Simulation summary

4H-SiC, nearest-neighbor Cl_C–O_i pair, 4H polytype, charge state 0, point group Cs; DFT-r2SCAN; average distance between the defect O atom and 2 neighboring Si atoms: 1.692 angstrom; total spin magnetic moment: 1 μ_B